At the Boltzmann equation in r2SCAN level, tetragonal B$_2$AsP [#122] (temperature: 300) shows an isotropic average of the lattice thermal conductivity at 300 K at the r2SCAN level of 257.9 W/m-K, a lattice thermal conductivity along the least conductive direction at 300 K (BTE, r2SCAN) of 257.85 W/m-K, a r2SCAN Boltzmann-transport lattice thermal conductivity anisotropy (highest/lowest direction) at 300 K of 1.00, a mean relative phonon linewidth at 300 K (BTE, r2SCAN) of 0.12 % and a relative coherence contribution to the lattice thermal conductivity at 300 K (BTE, r2SCAN) of 0.09 %.